Compound & Symmetry & Case & Theory & Result \\
\hline
Ga2 Rh4 Sc1 Y1 & P4/mmm & - & r²SCAN & spectral width of the indefinite-permittivity range 0.00 eV; mean interband ε″ (800–2500 nm) 41 \\
Heusler Ir2MnAl & - & - & r²SCAN & absorption cross section per unit volume of a small sphere in water from 400 to 700 nm 11 μm²/μm³; absorption cross section per unit volume of a small sphere in water from 700 to 1350 nm 5.8 μm²/μm³ \\
Al8 Sr1 Y3 & R3m & - & r²SCAN & closest Al–Al contact distance 2.76 Å; nearest-neighbour Y–Al distance 3.24 Å; nearest-neighbour Sr–Al distance 3.29 Å \\
Cs1 Ru1 S2 & C2/m & - & r²SCAN+rVV10 & avg. Bader charge (Cs) 0.80 e; avg. Bader charge (Ru) 0.56 e; avg. Bader charge (S) -0.68 e \\
B10 Ca5 O30 Sn4 Ti1 & P-1 & - & r²SCAN + SOC & magnitude of the valence-band spin splitting 0.00 meV; spin-splitting coefficient αVB 0.00 eV Å; CB spin splitting 0.00 meV; spin-splitting coefficient αCB 0.00 eV Å \\
F1 La6 N1 Sn2 & Fm-3m & 119Sn Mössbauer effect & r²SCAN+rVV10 & δ(Sn) relative to CaSnO3 or SnO2 1.76 mm/s; QS(Sn) 0.00 mm/s \\
F6 Hg1 Li1 Na2 & P1 & - & r²SCAN & nearest-neighbour Li–F distance 1.90 Å; nearest-neighbour Hg–F distance 2.08 Å; nearest-neighbour Na–F distance 2.20 Å \\
Ga1 Mg1 Pt1 Sc1 & F-43m & - & r²SCAN & average atomic basin volume of scandium from Bader analysis 10.7 Å3; average atomic basin volume of magnesium from Bader analysis 5.6 Å3; average atomic basin volume of platinum from Bader analysis 30.3 Å3; average atomic basin volume of gallium from Bader analysis 22.2 Å3 \\